Computed values

| Compound | Symmetry | Theory | Energy of mixing from SnBiSbTe4 and GeBiSbTe4 in the C2/m structure [meV/atom] |
|---|---|---|---|
| SnGeBi2Sb2Te8 | #12 | rev-vdW-DF2 | 1.371 |